Calculated properties

Crystal, Space group, Case, Functional, Result
rock-salt hafnium nitride, No. 225, "biaxially strained by +2% in the (111) plane, cell otherwise fixed", DFT (PBEsol), "ρ0λ within the basal plane 6.684 10⁻¹⁶ Ω m²; (ρλ)_c 6.954 10⁻¹⁶ Ω m²; energy difference ΔE with respect to the unstrained lattice 17.84 meV per atom; average in-plane normal stress (+ tensile, − compressive) 11.93 GPa"
NiAg3, I4/mmm, -, DFT (PBEsol), ρ0λ within the basal plane 10.55 10⁻¹⁶ Ω m²; (ρλ)_c 9.323 10⁻¹⁶ Ω m²